Calculated properties

When a (001)-oriented CaInAlS4 surface (Cmcm, orthorhombic) (terminated by a half-occupied layer of Ca, with S beneath, from the bulk band edges) is calculated with r2SCAN meta-GGA, the CBM depth below vacuum is 3.0 eV.
When a (110)-oriented Remeika phase La3Ru4Sn13 surface (terminated by a half-occupied layer of Ru2Sn, with 3 Sn beneath) is calculated with r2SCAN meta-GGA, the Ru surface-atom displacement along the outward normal, referenced to the slab center is -0.52 Å and the Sn surface-atom displacement along the outward normal, referenced to the slab center is -1.17 Å.
We ran HSE06 hybrid DFT on the selenium–selenium complex (Se_{As}–Se_{As}) in zinc blende GaAs (F-43m, cubic) (remark: the host may rearrange around Se_As–Se_As(0); at or just beyond a band edge in HSE06) and found that its (2+/0) transition level above the valence band is 1.35 eV and its (2+/0) transition level below the conduction band is 0.00 eV.
When a neutral missing tungsten atom (V_{W}) in ordered WSe1.5S0.5 (P-6m2, hexagonal) (1a position, fractional coordinates 0, 0, 0, tungsten-rich environment) is calculated with r2SCAN+rVV10, the defect formation energy (no ionic relaxation) is 5.68 eV.